the reaction Si2* → 2 Si* on IrAl(110) was studied in non-spin-polarized r²SCAN+rVV10//rev-vdW-DF2 (remark: the same calculation in rev-vdW-DF2 missed its lab check; these minima needn't be the lowest), where its forward barrier from the local minimum just before the transition state equals 0.139 eV and its reverse barrier from the local minimum just after the transition state equals 0.864 eV. Within r²SCAN+rVV10//rev-vdW-DF2, the surface reaction N2H4(ads) + O(ads) → NH2NH(ads) + OH(ads) on Ru(10-11) (remark: not checked against measurements) is found to have a reaction energy (each species adsorbed separately) of -0.39 eV. A Zn atom (bonded to 4 O at 1.96 to 1.99 Å) in amorphous multicomponent oxide with In, Ga and Zn cations in a mole ratio of 2:3:1 (melt-quench model no. 2, without defects) was studied in LAK on r²SCAN geometries (remark: such values missed their lab check; a learned potential made the glass), where its quadrupole coupling C_Q of ⁶⁷Zn equals -19.7 MHz. A Zn atom (bonded to 4 O; 2.79 Å from the defect) at interstitial H (charge -1; as H on metal; nearest metals Ga at 1.6 Å, Ga at 2.5 Å, Zn at 2.8 Å, Zn at 2.9 Å and Zn at 3.4 Å) in amorphous In-Ga-Zn oxide (In:Ga:Zn = 1:3:2) was studied in DFT (r2SCAN) (remark: not checked against measurements; a learned potential made the glass; usually not the lowest form at this charge; includes a lasting rearrangement of the glass; without the cell's charged background, about 0.2 eV higher per unit of positive charge; with the core hole its sign may differ), where its initial-state Zn 1s binding-energy shift (relative to its element's mean in the defect-free film) equals 0.01 eV and its initial-state Zn 1s binding-energy shift (relative to the same atom without the defect) equals 0.05 eV. Within CCSD(T) with measured sublimation enthalpies, the reaction Rh(CH2CHCH2)(CO)2(g) + 1/2 NH3(g) → Rh(s) + 5/6 CH3CHCH2(g) + 1/2 HCN(g) + 2 CO(g) + 1/2 H2(g) is found to have a reaction enthalpy at 298 K of 0.83 eV. Within hybrid DFT (HSE06), a carbon interstitial defect in β-silicon nitride (space group P6_3/m) (spin state with total moment 1 μB for defect charge -3 and 0 μB for defect charge -4, metastable form of the defect at charge -3) (remark: one charge is never the lowest (negative U); the same atoms are lower as another defect; an unsure charge correction; from an extrapolated curve; such barriers missed their lab check, and real ones can be far lower) is found to have a classical capture barrier from the configuration-coordinate curves (hole capture at charge -4) of 2.34 eV. Within CCSD(T)//PBE0-D3(BJ), the gas-phase reaction TeBr2 + H2O → TeBr(OH) + HBr (remark: not checked against measurements) is found to have a reaction enthalpy at 298 K of 68.7 kJ/mol. gaseous MoO(OMe)2⁻ (doublet, anion of: dimethoxooxomolybdenum) was studied in ωB97X-D3(BJ), where its shortest Mo-O distance (center to ligand) equals 1.693 Å, its longest Mo-O distance (center to ligand) equals 1.950 Å, its smallest O-Mo-O angle equals 116 degrees and its largest O-Mo-O angle equals 122 degrees. monoclinic (P21/c) Hf0.5Zr0.5O2 with Er on 6.25% of the cation sites and compensating vacancies on 1.56% of the O sites (clamped to the polar phase's (001) plane at -2% biaxial strain, in its own lowest orientation, one quasi-random Hf15Zr15Er2O63 cell) was studied in r²SCAN+rVV10, where its volume per cation site equals 34.02 Å³ and its mean in-plane stress (positive if tensile) equals -9.8 GPa. The reaction HF(g) → HF(surface, split or whole) on OH-bearing a-Al2O3 + 3.6 HF(ads)/nm² in a rearranged geometry (periodic surface cell, 1.11 nm² in area) was studied in rev-vdW-DF2//r²SCAN+rVV10 (remark: not checked against measurements; a rebuilt layer, which a real surface needn't reach; one patch of a glass that a learned potential made), where its mean reaction energy (from zero up to this coverage) equals -1.36 eV and its mean reaction energy (from 1.8 per nm² up to this coverage) equals -1.27 eV. Within DFT (r2SCAN), 3C-SiC (F-43m) with Sb on 1.56% of the C sites (7.6×10²⁰ cm⁻³) (periodic array of neutral dopants, at the undoped r2SCAN lattice, no spin-orbit coupling) (remark: not checked against measurements; the valence band edge is ill-defined) is found to have a calculated mean energy of the impurity band in the gap (above the valence band edge) of 0.18 eV, a calculated bottom of the impurity band in the gap (above the valence band edge) of -0.01 eV, a calculated top of the impurity band in the gap (above the valence band edge) of 0.33 eV, a filling of the impurity band in the gap of 100 %, a share on Sb of the impurity band in the gap of 26 % and a share on Sb's neighbors of the impurity band in the gap of 10 %. Within hybrid DFT (HSE06), a gallium vacancy paired with gallium-site scandium in wurtzite gallium(III) nitride (total magnetic moment 3 μB for q = 0 and 2 μB for q = -1) (remark: the spin is unsure) is found to have a transition level above valence band (0/-1) of 1.32 eV and a transition level below conduction band (0/-1) of 1.89 eV. an N vacancy near the interface of Si3N4 on the polar faces of Al0.25Ga0.75N (Al0.25Ga0.75N(000-1)/a-Si3N4, N face, interface 2, 4.0 Å into a-Si3N4, site coordinated by 3 Si, Fermi energy at the Al0.25Ga0.75N valence-band edge, vs. N2 molecules) was studied in HISS (remark: one site in one model; the defect moves or rebonds away from this site; not checked against measurements), where its formation energy (charge -1) equals 6.44 eV. Within r²SCAN on r²SCAN+rVV10 geometries, a C atom (bonded to H and 2 C; one of 3 alike) of intact adsorbed pyridine on monoclinic HfO2(-111) fluorinated to 18.3 F atoms/nm² (adsorbed at an areal density of 0.76/nm²) (remark: the surface is metastable, as it has a lower form; a bond of the surface opens) is found to have a Bader charge of C (ground state) of 0.02 e, a Bader charge of C (with the core hole, counting its charge) of -1.23 e, an adsorbate's gain of Bader electrons with the core hole (which overstates the charge transfer) of 0.10 and a range of the initial-state C 1s shifts over the like atoms (highest less lowest) of 0.34 eV. Within hybrid DFT (HSE06), oxygen interstitial (O_i) in amorphous Ga-Zn oxide with Ga:Zn = 5:1 (site forming a peroxide in charge state 0, one O bonded to Ga (1.88 Å) and Zn (2.33 Å), the other to Ga (1.96 Å) and Zn (2.05 Å)) (remark: a learned potential made the glass; not checked against measurements, and a related check on crystals missed; the RPA puts such levels lower in energy; one site in one model) is found to have a transition level below conduction band (0/-2) of 1.31 eV. low-density a-InGaZnO4 containing one V_O, ρ = 4.75 g cm⁻³ (average of all samples) was studied in DD-PBE0 (remark: a learned potential made the glass; not checked against measurements), where its transition level below conduction band (+2/0, between each charge's most stable site) equals 0.78 eV. Within HSE06 ΔSCF on r²SCAN+rVV10 geometries, a C atom (bonded to 3 C) of gaseous 1-methylcyclopentadiene (MeCpH) (isolated gas-phase molecule) is found to have a core-level C 1s binding energy (from the vacuum level, calibrated to one measured line) of 290.12 eV and a core-level C 1s binding-energy shift (relative to C bonded to 4 H in gaseous CH4) of -0.72 eV. Within ωB97M-V without VV10//ωB97X-D3(BJ), gaseous SnH3(SMe) (name: trihydrido(methanethiolato)tin) (remark: not checked against measurements) is found to have a mean static electronic polarizability of 11.4 Å³. Within TASK on r²SCAN geometries, heavily doped Ge (Fd-3m) with P substituting for 1.85% of the host atoms (8.1×10²⁰ cm⁻³) (regularly spaced neutral dopants, constrained to the pristine r2SCAN cell, no SO coupling, CBM assigned to the L point) (remark: the same calculation in HSE06 missed its lab check; the band is ill-defined at some k-points; the Fermi level is uncertain; the sampled k-points may miss some valleys) is found to have a Fermi level above the valence band edge of 1.168 eV and a rise of the absorption edge of 0.509 eV. pseudomorphic Rh on Pt(111) (2 monolayers) was studied in r²SCAN+rVV10 (remark: the slab's magnetism may be an artefact), where its work function equals 5.02 eV, its shortest distance from the first layer to substrate Pt equals 2.73 Å, its Bader charge per atom of the first layer equals 0.15 e, its magnitude of the top layer's Hirshfeld spin moment per atom equals 0.90 μB and its top layer's d-band centre relative to the Fermi level equals -1.77 eV. gaseous RuCl2Br (name: bromodichlororuthenium) was studied in r²SCAN-D4//ωB97X-D3(BJ), where its electronic energy of the sextet relative to the quartet equals 0.32 eV and its electronic energy of the doublet relative to the quartet equals 0.57 eV. the gas-phase reaction HfI4 + Si(NH2)(OSiH3)3 → Hf(NH2)I3 + SiI(OSiH3)3 (second reactant: a molecular model of an amino group on oxide; surface modeled: silicon oxynitride) was studied in PBE0-D3(BJ)//ωB97X-D3(BJ) (remark: not checked against measurements; the saddle lies below the separated products; another of the model's groups binds in the highest saddle, which may lie too low), where its activation enthalpy at 298 K (from separated reactants, singlet path) equals 13.7 kJ/mol. The removal of one surface atom as IrBr2(g) on clean Ir(111) surface after uptake of 15.7 Br atoms/nm² (periodic surface cell, 0.76 nm² in area) was studied in rev-vdW-DF2//r²SCAN+rVV10 (remark: not checked against measurements; a rebuilt layer, which a real surface needn't reach; an upper bound), where its removal energy (at the easiest site found, with any ligands taken from the surface) equals 3.65 eV. Within LAK on r²SCAN geometries, a Ga atom (bonded to 4 O; 2.86 Å from the defect) at an O vacancy (charge 0; the missing O was bonded to 1 In and 2 Ga; nearest metals Ga at 1.4 Å, In at 1.7 Å, Ga at 2.9 Å, Zn at 3.3 Å and Ga at 3.4 Å) in amorphous In-Ga-Zn oxide (In:Ga:Zn = 1:2:1) (remark: such values missed their lab check; a learned potential made the glass) is found to have a quadrupole coupling C_Q of ⁷¹Ga of 24.2 MHz. An O atom (bonded to 4 Zn; 2.95 Å from the defect) at an O vacancy holding one H (charge +1; as H on metal; the missing O was bonded to 1 In and 3 Zn; nearest metals Zn at 1.9 Å, Zn at 2.0 Å, In at 2.4 Å, Zn at 2.8 Å and Zn at 3.1 Å) in amorphous oxide of In and Zn in the atomic ratio 1:5 was studied in DFT (r2SCAN) (remark: not checked against measurements; a learned potential made the glass; without the cell's charged background, about 0.2 eV higher per unit of positive charge; with the core hole its sign may differ), where its initial-state O 1s binding-energy shift (relative to its element's mean in the defect-free film) equals -0.13 eV and its initial-state O 1s binding-energy shift (relative to the same atom without the defect) equals 0.13 eV. Within r²SCAN+rVV10 on rescaled rev-vdW-DF2 geometries, tungsten substituting for a single nickel atom 4.4 Å beneath the nickel-terminated (100) surface of delta-Ni2Si (indexed with b < a < c) (remark: the same calculation in rev-vdW-DF2 missed its lab check on pure metals; the clean slab may be magnetic) is found to have a substitution energy (W taken from solid W, Ni returned to ferromagnetic solid Ni) of 1.70 eV. antipolar orthorhombic (Pbca) ZrO2 with Ga on 3.12% of the cation sites and Ta on 3.12% of the cation sites (stress-free, one quasi-random Zr30GaTaO64 cell) was studied in HSE06 on r²SCAN+rVV10 geometries (remark: not checked against measurements), where its calculated band gap (counting any defect levels) equals 5.18 eV. An O atom (bonded to 1 In and 2 Ga at 1.82 to 2.04 Å) in amorphous oxide of In and Ga in the atomic ratio 1:2 (melt-quench model no. 2, without defects) was studied in DFT (r2SCAN) (remark: such values missed their lab check; a learned potential made the glass), where its quadrupole coupling C_Q of ¹⁷O equals 5.45 MHz and its field-gradient asymmetry η equals 0.60. the gas-phase reaction TiCl3(OMe) → TiHCl3 + HCHO was studied in ωB97M-V//PBE0-D3(BJ) (remark: not checked against measurements), where its reaction enthalpy at 298 K equals 265.6 kJ/mol, its Gibbs energy of reaction at 298 K and 1 bar equals 220 kJ/mol, its Gibbs energy of reaction at 500 K and 1 bar equals 187 kJ/mol and its Gibbs energy of reaction at 700 K and 1 bar equals 153 kJ/mol. the gas-phase reaction TiF4(thf) → TiF4 + THF (thf: tetrahydrofuran) was studied in a collision-limit estimate on r²SCAN-D4//PBE0-D3(BJ) (remark: not checked against measurements), where its log10 of an upper bound on the high-pressure rate constant in s⁻¹ (200 °C) equals 10.4, its log10 of an upper bound on the high-pressure rate constant in s⁻¹ (300 °C) equals 11.7 and its log10 of an upper bound on the high-pressure rate constant in s⁻¹ (400 °C) equals 12.6. Within r²SCAN+rVV10, a 3-atom In cluster on bare ZrN(100) (lowest form found, unreacted with the surface) (remark: this method missed its lab check) is found to have a binding energy per atom against isolated adatoms (positive if bound) of 0.25 eV, an energy to detach one atom as an isolated adatom of 0.23 eV and a binding energy per atom against free atoms (positive if bound) of 2.84 eV. The reaction O-H* + BCl3 → O-BCl2* + HCl (first ligand exchange) on amorphous SiO2 surface bearing 4.1 OH groups per nm² (slab model with a 1.45 nm² lateral cell) was studied in ωB97M-V//r²SCAN+rVV10 (remark: not checked against measurements; one patch of a glass that a learned potential made), where its adsorption energy before reaction (negative if bound) equals -0.80 eV, its reaction energy (from the separated reactants to the separated products) equals -0.54 eV, its reaction energy (from the separated reactants to the separated products, at the best site found) equals -0.72 eV, its reaction energy (from the separated reactants to the adsorbed products, before desorption) equals -0.87 eV and its desorption energy of the gaseous product equals 0.34 eV.